DFT results

Ta2O5 [Cmmm], +2% uniaxial strain along [010] by GGA-PBE => maximum first-shell Ta–neighbour separation r_max 2.277 Å, average Poisson strain -0.559 %
TaNbP2 [Pmm2, #25], uniaxially strained by -0.8% along [010] by GGA-PBE => maximum first-shell Ta–neighbour separation r_max 2.540 Å, average Poisson strain 0.302 %
Ta2Mo2Co11Ni [Amm2, #38] by GGA-PBEsol => maximum first-shell Ta–neighbour separation r_max 2.556 Å
TaNbMo2Ni12 [Pmm2, #25], -2.25% isotropic strain within the (001) plane by DFT-LDA => maximum first-shell Ta–neighbour separation r_max 2.589 Å, perpendicular strain ε⊥ along the (001) normal 2.089 %
TaNbAsP [Imm2, #44] by GGA-PBE => maximum first-shell Ta–neighbour separation r_max 2.616 Å
Ta3Mo5 [Pmmm, #47] by r²SCAN => maximum first-shell Ta–neighbour separation r_max 3.251 Å
LaScTa2O8 [Cm, #8], uniaxially strained by -2% along [100] by GGA-PBEsol => maximum first-shell Ta–neighbour separation r_max 2.133 Å, average Poisson strain 0.385 %
ZrTaNb2N4 [Pmm2, #25], -3% isotropic strain within the (001) plane by r²SCAN => maximum first-shell Ta–neighbour separation r_max 2.207 Å, perpendicular strain ε⊥ along the (001) normal 1.984 %
TaNbN2 [Pmm2, #25], +1.2% isotropic strain within the (100) plane by GGA-PBE => maximum first-shell Ta–neighbour separation r_max 2.250 Å, perpendicular strain ε⊥ along the (100) normal -0.406 %
TiTaCoAl3 [Amm2, #38] by r²SCAN => maximum first-shell Ta–neighbour separation r_max 2.978 Å
TaNb2AsP2 [Cm, #8], uniaxially strained by +1% along [100] by GGA-PBE => maximum first-shell Ta–neighbour separation r_max 2.637 Å, average Poisson strain -0.273 %
YTaO4 [P21], -1% biaxial strain in the (010) plane by GGA-PBE => maximum first-shell Ta–neighbour separation r_max 2.177 Å, perpendicular strain ε⊥ along the (010) normal 0.690 %
LaYTa2O8 [P2], +1.6% biaxial strain in the (001) plane by GGA-PBE => maximum first-shell Ta–neighbour separation r_max 2.231 Å, perpendicular strain ε⊥ along the (001) normal -1.085 %
AsTaF8 [Cmmm, #65], at 0.5 GPa by PBE+D3(BJ) => maximum first-shell Ta–neighbour separation r_max 1.955 Å, relative change in volume ΔV/V0 -3.372 %
Hf2TaNbC4 [C2/m], -0.5% biaxial strain in the (001) plane by GGA-PBE => maximum first-shell Ta–neighbour separation r_max 2.251 Å, perpendicular strain ε⊥ along the (001) normal 0.244 %
Ta2AsP [Imm2, #44] by GGA-PBEsol => maximum first-shell Ta–neighbour separation r_max 2.597 Å
TaRuSi [Ima2], -1% biaxial strain in the (001) plane by r²SCAN => maximum first-shell Ta–neighbour separation r_max 2.839 Å, perpendicular strain ε⊥ along the (001) normal 0.956 %
TaTiWMo [Pmmn, #59] by r²SCAN => maximum first-shell Ta–neighbour separation r_max 2.808 Å
Ta3NbO10 [Pm, #6], +1.2% isotropic strain within the (001) plane by DFT-LDA => maximum first-shell Ta–neighbour separation r_max 2.028 Å, perpendicular strain ε⊥ along the (001) normal -0.360 %
TaAs2 [C2/m, #12], +0.8% isotropic strain within the (010) plane by GGA-PBEsol => maximum first-shell Ta–neighbour separation r_max 3.356 Å, perpendicular strain ε⊥ along the (010) normal -0.513 %
TaVO5 [Pmn21, #31], +3% isotropic strain within the (100) plane by GGA-PBE => maximum first-shell Ta–neighbour separation r_max 2.291 Å, perpendicular strain ε⊥ along the (100) normal -2.250 %
TaW6 [Fmmm, #69], +2% isotropic strain within the (010) plane by GGA-PBE => maximum first-shell Ta–neighbour separation r_max 2.878 Å, perpendicular strain ε⊥ along the (010) normal -1.725 %
TiTaN [Cmmm, #65] by GGA-PBE => maximum first-shell Ta–neighbour separation r_max 2.169 Å
Ta5NbN6 [Cm, #8], +0.5% isotropic strain within the (010) plane by r²SCAN => maximum first-shell Ta–neighbour separation r_max 2.175 Å, perpendicular strain ε⊥ along the (010) normal -0.230 %
TiTa2IrCo8 [Cm, #8], -2% isotropic strain within the (001) plane by GGA-PBE => maximum first-shell Ta–neighbour separation r_max 2.659 Å, perpendicular strain ε⊥ along the (001) normal 1.083 %
Ta3VO10 [Pm], at 9 GPa by DFT-LDA => maximum first-shell Ta–neighbour separation r_max 2.222 Å, relative change in volume ΔV/V0 -7.736 %